compound  space group  method  plasma frequency [eV]  rms Fermi velocity [×10⁵ m/s]  resistivity times mean free path [×10⁻¹⁶ Ω m²]  lowest plasma frequency [eV]  highest plasma frequency [eV]  resistivity times mean free path along best axis [×10⁻¹⁶ Ω m²]
tetragonal La2PdAu3Al4  P-4m2, tetragonal  r2SCAN  4.02  4.97  16.0  1.91  4.73  11.7
monoclinic La4SbTe2S  P2/m, monoclinic  r²SCAN+rVV10  2.83  4.50  29.1  2.46  3.00  25.8